Calculations on oxygen-vacancy–fluorine complex near the interface of an amorphous Al2O3 film on amorphous InGaZnO4 (6.4 Å into the amorphous InGaZnO4 from interface 1) with HSE06 hybrid DFT (remark: one site in one model; the defect moves or rebonds away from this site; a lower structure may be missing; not checked against measurements) yield a F binding energy relative to interstitial F 6.3 Å into a-InGaZnO4, positive if bound, E_F at the VBM of a-InGaZnO4 of 0.62 eV and a binding energy of F relative to interstitial F at 6.3 Å into the amorphous InGaZnO4, positive for bound, E_F at the a-InGaZnO4 midgap of 0.62 eV.